DFT results

We ran PBEsol on LuScY2O6 (#8) and found that its average electronic part of the relative permittivity is 4.299 and its mean long-wavelength refractive index is 2.073.
We ran LDA on a 2D sheet of MoSSe (#164) (2L) and found that its ionization energy is 6.03 eV.
When a Cd atom occupying a B lattice site (Cd(B)) in cristobalite-like boron orthophosphate (substituted fraction x = 1/5) is calculated with vdW-DF-cx (remark: doubtful: it includes the strain energy of another functional's geometry), the substitutional energy is 6.07 eV.
When a 2D sheet of InGaS2 is calculated with PBE (remark: doubtful), the ionization energy is 6.35 eV.
When RuNiSi4 (P4/mmm) is calculated with PBEsol, the elastic stiffness c33 is 228.5 GPa, the elastic stiffness c44 is 72.07 GPa, the ν_H is 0.369, the polycrystalline longitudinal sound velocity is 6.577 km/s, the v_t (polycrystal) is 2.997 km/s and the elastic Debye temperature θ_D is 418.5 K.
When WIrO4 (Cmmm) is calculated with PBEsol, the elastic Debye temperature θ_D is 435.4 K.
We ran LDA on the (100) surface of In2GaAl2Sb5 (Imm2) (4.5 Å film) and found that its computed E_g is 1.17 eV.
We ran LDA (VWN) on the (1 1 0) Sc2ZnAl surface (#225) (9.4 Å thick layer) (remark: doubtful) and found that its density of states within about 0.2 eV of the Fermi energy is 0.915 states/eV per atom.